At the r²SCAN level, orthorhombic MnCoGe shows a crystal density of 7.96 g/cc, a formation energy ΔE$_{cp}$ relative to the most competing phases of 21 meV atom⁻¹, an E$_{coh}$ of 4.17 eV per atom and a N(E$_F$) of 0.16 per eV per atom.
According to r²SCAN+rVV10, trigonal copper nickel cobalt telluride Cu$_2$NiCoTe$_8$ [P$\bar{3}$m1, no. 164] has a crystal density of 7.71 g/cc, an E$_{coh}$ of 3.26 eV per atom and a N(E$_F$) of 0.657 per eV per atom.
At the HSE06+D3 level, rhombohedral ScSBr [R3m, no. 160] shows a theoretical energy gap of 3.40 eV.
According to HSE06, tetragonal magnesium beryllium fluoride MgBe$_2$F$_6$ [I4/mmm, no. 139] has a theoretical energy gap of 9.28 eV.
According to G0W0@r²SCAN, rhombohedral potassium yttrium telluride KYTe$_2$ [R$\bar{3}$m, no. 166] (start: r²SCAN) has a minimum direct G0W0 band gap (r2SCAN starting point) of 3.66 eV and a difference between the direct and fundamental band gaps (G0W0 from r2SCAN) of 1.02 eV.
According to r²SCAN+rVV10, hexagonal BaSr$_2$CuSbTe$_2$ [P6$_3$/mmc, no. 194] has a bulk elastic modulus of 42 GPa.
According to r²SCAN+rVV10, tetragonal SrTeSe$_2$ [P$\bar{4}$2$_1$m, no. 113] has a crystal density of 5.69 g/cc, a formation energy ΔE$_{cp}$ relative to the most competing phases of 62 meV atom⁻¹ and an E$_{coh}$ of 3.62 eV per atom.
At the r²SCAN+U level, NaLi3MoO5 [P-1] shows a shear modulus G of 41 GPa and an E of 100 GPa.
At the r²SCAN level, tetragonal PaPd₆Pb [P4/mmm, tetragonal] shows a crystal density of 12.94 g/cc, a formation energy ΔE$_{cp}$ relative to the most competing phases of -4 meV atom⁻¹, an E$_{coh}$ of 4.80 eV per atom and a N(E$_F$) of 0.62 per eV per atom.
According to r²SCAN, monoclinic calcium lutetium zirconium sulfide CaLu$_2$ZrS$_6$ [C2/m, no. 12] has a bulk elastic modulus of 46 GPa.
According to r²SCAN, trigonal GdHf$_{16}$V(CN$_2$)$_9$N$_{18}$ [P3m1, no. 156] has an E$_{form}$ of -1.25 eV per atom.
According to r²SCAN+U+rVV10, orthorhombic yttrium tungsten molybdenum oxide YWMoO$_6$ [Pna2$_1$, no. 33] has a theoretical minimum direct band gap of 2.17 eV.